First-principles data

Calculations on InGa5Se5S in Cm, no. 8 with PET-OMAD-S+D3(BJ) (machine-learned potential) yield a formation energy of -0.5 eV per atom. Calculations on CaLaAgGa in F-43m with HSEsol yield an elastic constant C44 of 35.31 GPa, a Poisson's ratio (Hill average) of 0.292, a longitudinal speed of sound in a polycrystal of 3.847 km/s, a transverse speed of sound in a polycrystal of 2.085 km/s and an elastic Debye temperature of 235.1 K. With r²SCAN, we obtain for Al5N3O3 in Pmm2, no. 25 a static dielectric constant of 7. Calculations on BeCd3Te4 in P-43m, no. 215 with LDA yield a birefringence (extraordinary less ordinary index) of 0.000. Calculations on In3Al3NP5 in P3m1 (+1.5% uniaxial strain along [1-100]) with r²SCANh yield an energy relative to the unstrained cell of 1.888 meV/atom and a uniaxial stress, positive in tension of 1.859 GPa. Calculations on ordered WTiGe1.5Si2.5 in P4mm, no. 99 with vdW-DF3-opt1 yield a volume of 14 Å³ per atom. With r²SCAN+rVV10, we obtain for Zr2AlN in R-3m, no. 166 a density of states within about 0.2 eV of the Fermi level of 0.353 states/eV per atom and a mean Fermi velocity of 5.016 10⁵ m/s. Calculations on CrN (chromium mononitride) in P63mc, no. 186 with r²SCAN yield a calculated band gap of 0.0 eV. Calculations on KNaTiF6 in P312, no. 149 with r²SCAN yield a volume of 16 Å³ per atom. Calculations on AlNbO4 (aluminium niobate) in Pnc2, no. 30 (under uniaxial strain of +1.6% in the [100] direction) with LDA yield an energy relative to the unstrained cell of 2.413 meV/atom and a uniaxial stress, positive in tension of 4.931 GPa. Calculations on CaZn7O8 in P3m1 (+2.25% biaxial strain in the (10-10) plane) with GGA-PBEsol yield an energy relative to the unstrained cell of 6.080 meV/atom and a mean in-plane stress, positive in tension of 3.539 GPa. Calculations on PdNiIn3 in P3m1 with r²SCAN yield a lattice constant a of 4.462 Å, a lattice constant c of 5.452 Å, a density of 9.000 g/cm³ and a mean distance to the nearest neighbour of 2.694 Å. Calculations on In4GeS3 in I4/mmm (+2% uniaxial strain along [100]) with optB86b-vdW yield a density of states within about 0.2 eV of the Fermi level of 0.256 states/eV per atom. Calculations on Bi3O4Br in P4/mmm, no. 123 with MACE-MPA-0 (machine-learned potential) yield a lowest optical phonon at the zone centre (negative if imaginary) of 48.09 cm⁻¹. Calculations on Al2Se5 in I4/m, no. 87 ((001) in-plane biaxial strain of +1%) with r²SCAN yield a volume of 26 Å³ per atom. With GGA-PBEsol, we obtain for ordered CdS0.25Se0.25Te0.5 in R-3m, no. 166 (at 1.5 GPa) (remark: without LO-TO splitting) a highest zone-center phonon of 201 cm⁻¹.